{"formula": "MgSc₄Ag₂Zn", "sg": "R-3m", "xc": "HSE", "bulk modulus B0 [GPa]": 73}
{"formula": "ZrMnGe", "sg": "I4/mmm", "xc": "GGA-PBEsol", "mean atomic volume [A^3/atom]": 16}
{"formula": "Zr2CoZn", "sg": "P4/mmm", "xc": "GGA-PBEsol", "remark": "not the ground state; doubtful", "bulk modulus B0 [GPa]": 138}
{"formula": "Ir₂Co₃PtAl₂", "sg": "Pmmm", "xc": "HISS", "density of electronic states g(E) within roughly 0.2 eV on either side of the Fermi level [states/eV per atom]": 0.225, "near-EF spin polarization [%]": -20.82, "max. atomic spin moment ms [μ_B]": 2.188}
{"formula": "MgPd₂Ag", "sg": "Fm-3m", "xc": "r2SCAN+D3(BJ)", "density of electronic states g(E) within roughly 0.2 eV on either side of the Fermi level [states/eV per atom]": 0.185, "ΔE (vs. P4/mmm phase) [meV atom⁻¹]": 7.06}
{"formula": "SnGe4Te5", "sg": "Cm", "case": "-2% uniaxial strain along [100]", "xc": "GGA-PBEsol", "maximum first-shell Te–neighbour separation r_max [Å]": 3.283, "mean ε_trans [%]": 1.010}
{"formula": "Fe4CoIn2", "sg": "R-3m", "case": "+1.5% uniaxial strain along [0001]", "xc": "r²SCAN", "density of electronic states g(E) within roughly 0.2 eV on either side of the Fermi level [states/eV per atom]": 0.596, "near-EF spin polarization [%]": -42.15, "max. atomic spin moment ms [μ_B]": 2.733}
{"formula": "SrNb₂Se₆", "sg": "P-31m", "xc": "GGA-PBEsol", "lowest q = 0 optical phonon frequency ν_opt (minus sign if imaginary) [1/cm]": -110.3, "onset energy of strong light absorption (abs. coeff. 10/μm) [eV]": 0.762, "optical reflectivity at a wavelength of 589 nm [%]": 48.53, "refractive index n (λ = 589 nm)": 3.089, "extinction coefficient at 589 nm": 2.699, "refractive index n (λ = 193 nm)": 1.448}